First-principles data

gallium monoarsenide, $\mathrm{Sn_{Ga}}$–$\mathrm{N_{As}}$, charge 0, spin 1/2, about C3v symmetry, nucleus: Ga with 4 As at 2.45 to 2.47 Å, 5.95 Å from the atom with the most spin, mean of 3 alike; r2SCAN on HSE06 geometries (remark: a mean over unlike nuclei or directions; the isotropic part lacks core polarization; in a test radical the isotropic part was over 25% off the all-electron value); isotropic ⁶⁹Ga hyperfine coupling a: 37.9 MHz; axial ⁶⁹Ga hyperfine coupling b (A∥ = a + 2b): 1.19 MHz
amorphous In-Ga-Zn oxide (In:Ga:Zn = 3:2:1), O atom (bonded to 3 In and 1 Ga; 2.71 Å from the defect) at an O vacancy holding one H (charge +1; as H on metal; the missing O was bonded to 2 In and 1 Ga; nearest metals In at 1.9 Å, In at 2.1 Å, Ga at 2.7 Å, Ga at 3.1 Å and Ga at 3.4 Å); r²SCAN (remark: such values missed their lab check; a learned potential made the glass; the sign means little, as η is near 1); quadrupole coupling C_Q of ¹⁷O: -1.15 MHz; field-gradient asymmetry η: 0.92
CF$_{2}$O* on Rh(100); rev-vdW-DF2 (remark: some starts fell apart, so it may be short-lived); zero-point energy change on adsorption: -0.02 eV; net Bader charge on the adsorbate: -0.73 e; work function change on adsorption (one adsorbate per 1.16 nm²): 0.34 eV; highest harmonic wavenumber of the adsorbate: 1010 cm-1
aqueous cleavage of the Si-O bond of Si(C(CH3)3)(CH3)2-OSiH3 (a cluster model of a silylated oxide or low-k film) by HF2⁻, microsolvated by 3 additional H2O, c(etchant) = 1 mol/L, direct path without an adduct; PBE0-D3(BJ)/SMD//B3LYP-D4 (remark: this method missed its lab check); Gibbs energy barrier at 25 °C (largest rise from the reactants or any minimum reached first): 111.1 kJ/mol; log10 of the Eyring rate per bond in s⁻¹ (25 °C, 1 mol/L of etchant): -6.7
amorphous Ga-Zn mixed oxide with a molar Ga-to-Zn ratio of 5:1, Zn atom (bonded to 4 O; 3.50 Å from the defect) at interstitial H (charge -1; as a hydroxyl; nearest metals Ga at 2.3 Å, Ga at 2.3 Å, Zn at 3.0 Å, Ga at 3.0 Å and Ga at 3.1 Å); LAK on r2SCAN geometries (remark: such values missed their lab check; a learned potential made the glass; the structure isn't a minimum in HSE06; metals trap two of the electrons); quadrupole coupling C_Q of ⁶⁷Zn: 40.1 MHz
the aqueous oxidation of the Si-Si bond of SiH3-SiH3 (a cluster model of silicon) by H2O2 with H3O⁺, 3 further explicit waters, etchant at 1 mol/L, its parts already together, one-step oxidation; r2SCAN-D4/SMD//B3LYP-D4 (remark: this method missed its lab check; the change with temperature is unreliable; another saddle is lower in this method); log10 of the Eyring rate per bond in s⁻¹ (80 °C, 1 mol/L of preassociated etchant): -3.1
amorphous indium gallium zinc oxide with an atomic ratio of In:Ga:Zn = 1:3:2, O atom (bonded to 2 Ga and 1 Zn; 2.80 Å from the defect) at interstitial H (charge +1; as a hydroxyl; nearest metals Ga at 2.3 Å, Zn at 2.4 Å, Zn at 2.4 Å, Ga at 2.7 Å and Zn at 2.7 Å); r²SCAN (remark: not checked against measurements; a learned potential made the glass; without the cell's charged background, about 0.2 eV higher per unit of positive charge; with the core hole its sign may differ); initial-state O 1s binding-energy shift (relative to its element's mean in the defect-free film): 0.04 eV; initial-state O 1s binding-energy shift (relative to the same atom without the defect): 0.04 eV
rutile tin(IV) oxide (P4$_{2}$/mnm), point defect $\mathrm{Mo_{Sn}}$, charge 0, spin 1, about C2h symmetry, nucleus: Sn with 6 O at 2.06 to 2.08 Å, 3.2 Å from the atom with the most spin, mean of 2 alike; PBEsol on HSE06 geometries (remark: not a gapped ground state in this method); net spin on the atom (in its Voronoi cell): 0.021 electrons